When the Zr_Hf–N_O pair in monoclinic HfO2 [P21/c, no. 14] (charge +2, spin 1/2, on the O site with 3 Hf at a mean 2.08 Å, about C1 symmetry, nucleus: Hf with 6 O at 2.05 to 2.23 Å and 1 N at 2.24 Å, 2.24 Å from the atom with the most spin) is calculated with r2SCAN on HSE06 geometries, the net spin on the atom (in its Voronoi cell) is -0.006 electrons.
We ran PBEsol on HSE06 geometries on a vanadium dopant on a silicon site complexed with a fluorine dopant on a carbon site in 4H-SiC [P63mc, no. 186] (4H polytype, charge +1, spin 3/2, on the hexagonal site of C and the quasi-cubic site of Si, about C1 symmetry, nucleus: Si with 4 C at 1.85 to 1.89 Å, 3.16 Å from the atom with the most spin) (remark: this charge is never the stable one; a state with opposed spins is lower; the ground state is unsure) and found that its net spin on the atom (in its Voronoi cell) is 0.018 electrons.